DFT results

compound	case	functional	remark	result
unsupported (010) nanosheet comprising 8 cationic layers of orthorhombic Pca21-HfO2	polarization along c, H2O adsorbed on both sides, 2 per side per 26 Å² surface cell	one-shot HSE06 on r2SCAN+rVV10 orbitals and geometries	the same calculation in r2SCAN+rVV10 missed its lab check	surface energy (mean of both faces, relative to the crystal and free H2O at 0 K) -0.07 J/m2; energy change from the bare film (per H2O taken up, negative if favorable) -1.643 eV
a free-standing (111) film of 5 cation layers cut from cubic (Fm-3m) ZrO2	bare, held to its symmetry	LDA on r2SCAN+rVV10 geometries	not checked against measurements; keeps its phase only while its symmetry is held	surface energy (mean of both faces) 1.26 J/m2; energy relative to the bulk monoclinic (P21/c) phase 447.2 meV per cation; magnitude of the difference between its faces' vacuum levels 0.00 eV